Computed values

Calculations on zinc-blende FeC with r2SCAN+rVV10 yield a density of 6.05 g/cm³, an energy above competing phases of 626 meV/atom and a cohesive energy of 5.69 eV/atom.

Calculations on Pt3Ni3GeSi2 (10-11) [P-62m, hexagonal] (no spin) with r²SCAN yield a surface energy of 1.61 J/m².

With r2SCANh, we obtain for Sn16Mg15GeBP31 [P1, triclinic] a density of 3.51 g/cm³ and an energy above competing phases of 41 meV/atom.

With r²SCAN, we obtain for the (10-17) surface of ReSi3P3 [R3m] (remark: may be polar) a surface energy of 1.25 J/m².

Calculations on YDy3N4 [P63/mmc, hexagonal] with HSE06 (remark: 4f levels left out) yield a calculated band gap of 1.53 eV.

With r2SCAN+U+rVV10, we obtain for CoSi2O5 [C2/m, monoclinic] (remark: the magnetic order is undecided) a net moment of 0.00 μB per atom.

Calculations on the (10-14) surface of KTaN2 [R-3m] with r²SCAN yield a surface energy of 0.61 J/m².

Calculations on Hf15AcLaSr15O48 [P1, triclinic] with r2SCAN0 yield an energy of formation of -3.67 eV per atom.

With r2SCAN+rVV10, we obtain for Mg2Ca3As2Te2 [P-3m1, trigonal] a density of 3.91 g/cm³, an energy above competing phases of 21 meV/atom and a cohesive energy of 3.84 eV/atom.

Calculations on the (010) surface of WP2 [Cmc21] with r²SCAN (remark: on (010), next to P and W) yield a barrier to splitting gaseous H2 in r2SCAN of 0.14 eV, a barrier to splitting adsorbed H2 in r2SCAN of 0.45 eV, a transition-state energy for splitting H2 in r2SCAN of 0.14 eV and an energy of H2's fragments side by side in r2SCAN of 0.06 eV.

With r2SCAN+rVV10, we obtain for HgOS [P21, monoclinic] a volume of 19.0 Å³ per atom.

With HSE06, we obtain for Cu8Mo3SO19F [Pm] a volume of 13.8 Å³ per atom.

Calculations on V6MnMgLiO12 [Imma, orthorhombic] with HSE06 yield an energy of formation of -2.67 eV per atom.

Calculations on Cs2UO4 [I4/mmm] (element: O) with r²SCAN yield a mean screening shift of O 1s of 1.19 eV.

Calculations on WMnN2 [P63/mmc, hexagonal] with r²SCAN yield a net moment of 0.00 μB per atom.

Calculations on Sn2SeS (10-14) [R3m, rhombohedral] with r2SCAN+rVV10 yield a surface energy of 0.29 J/m².